Computed values

With HSE06 + SOC, we obtain for the junction between InAs0.875Sb0.125 and In0.1875Al0.8125As0.6875Sb0.3125 on a (001) GaSb substrate an electron barrier from the first layer into the second of 1.08 eV, a hole barrier from the first layer into the second of 0.0975 eV, a calculated first layer's gap of 0.135 eV and a calculated second layer's gap of 1.32 eV.
With r²SCAN+rVV10, we obtain for a Cr2AlC(0001)/Bi4Ge3O12(100) junction a shortest distance across of 1.80 Å and an interface dipole of -0.427 eV.
Calculations on Fm-3m BaSe(100) on Pnma Ba3GeO(010) with r²SCAN+rVV10 yield a work of separation of 0.516 J/m², a shortest distance across of 2.52 Å and an interface dipole of 0.232 eV.
Calculations on an Au(111)/K2O(111) junction with r²SCAN+rVV10 (remark: this method failed a lab check: work of separation) yield a work of separation of 0.661 J/m².
With r²SCAN+rVV10, we obtain for an A15 W(100)/CaSb2O6(10-12) junction (remark: this method failed a lab check: work of separation) a work of separation of 3.43 J/m².
With r²SCAN+rVV10 with HSE06 band edges, we obtain for the NaCl(110)/Cu3NbS4(110) heterojunction, fit 2 a valence offset (film less substrate) of -2.58 eV and a conduction offset (film less substrate) of 1.52 eV.
With r²SCAN, we obtain for AlC3Ta2Ti2 MAX phase (remark: the crystal is unstable) an energy given off on taking up solid Al of 0.41 eV per Al atom.
With r²SCAN+rVV10, we obtain for a ZnO(10-10)/ZnSiO3(110) junction a work of separation of 1.12 J/m², a shortest distance across of 1.95 Å and an interface dipole of -0.936 eV.
Calculations on the TiO2(100) (P42/mnm)/Mg2SiO4(100) heterojunction with r²SCAN+rVV10 with HSE06 band edges yield a valence offset (film less substrate) of 0.768 eV and a conduction offset (film less substrate) of -2.64 eV.
Calculations on titanium tin oxide (Ti7SnO) in P3m1 with r²SCAN yield a formation energy of -0.78 eV/atom.
Calculations on the hexagonal BN(0001)/CdCl2(0001) heterojunction, fit 2 with r²SCAN+rVV10 with HSE06 band edges yield a valence offset (film less substrate) of 1.80 eV and a conduction offset (film less substrate) of 2.46 eV.
With r²SCAN+rVV10 with HSE06 band edges, we obtain for the BaSnO3(110)/Cu3NbSe4(110) heterojunction, fit 2 a valence offset (film less substrate) of -2.44 eV and a conduction offset (film less substrate) of -2.00 eV.
With HSE06 + SOC, we obtain for the junction between In0.375Ga0.625As0.8125Sb0.1875 and Al0.5625Ga0.4375As0.25Sb0.75 on a (001) Al0.5625Ga0.4375As0.25Sb0.75 substrate an electron barrier from the first layer into the second of 1.08 eV, a hole barrier from the first layer into the second of 0.00668 eV, a calculated first layer's gap of 0.249 eV and a calculated second layer's gap of 1.34 eV.
With a dielectric-dependent hybrid + SOC, we obtain for the junction between PbTiO3 and NaSbO3 on a (001) CaTiO3 substrate a hole barrier from the first layer into the second of 2.42 eV, a calculated first layer's gap of 2.17 eV and a calculated second layer's gap of 3.94 eV.
Calculations on a vertical ZrSeS/PtSSe heterostructure of monolayers with r²SCAN+rVV10 yield a binding energy of 14.2 meV/Å², a spacing of 3.38 Å and an interface dipole of 0.0574 eV.
Calculations on the Nd-Pt-Al compound NdPtAl3 in I4mm with GGA-PBEsol (remark: 4f moments left out) yield a magnetic moment of 0.00 μB/atom.
Calculations on a LaGaO3(100)/LaRhO3(001) junction, fit 3 with r²SCAN+rVV10 yield a work of separation of 3.23 J/m², a shortest distance across of 2.00 Å and an interface dipole of 0.134 eV.
Calculations on a CdTe(110)/Ba2ZnAs2(010) junction with r²SCAN+rVV10 yield a work of separation of 0.466 J/m², a shortest distance across of 2.78 Å and an interface dipole of 1.74 eV.
Calculations on a PbZrO3(001)/AlP(100) junction with r²SCAN+rVV10 yield a work of separation of 1.76 J/m², a shortest distance across of 1.76 Å and an interface dipole of -2.09 eV.
With r²SCAN+rVV10 with HSE06 band edges, we obtain for TiN(001) deposited on lithium niobate-structured LiNbO3(11−20) an electron barrier of 0.861 eV.
With r²SCAN+rVV10, we obtain for a ZnGa2O4(100)/GaAs(100) junction, fit 2 a shortest distance across of 1.89 Å and an interface dipole of -0.0249 eV.
With r²SCAN+rVV10, we obtain for a TaC(100)/Ca(100) junction a work of separation of 1.42 J/m², a shortest distance across of 2.54 Å and a contact potential of 0.699 eV.
With r²SCAN with HSE06 band edges, we obtain for Sc on AlP(001) (remark: this method failed a lab check: a barrier's change between two contacts on one III–V crystal; this method failed a lab check: a barrier's change between two nitrides or other such compounds on Si or Ge) an electron barrier of 0.304 eV and a hole barrier of 1.95 eV.
Calculations on Sc2B2O in P63/mmc with r²SCAN yield a volume of 10.4 Å³/atom.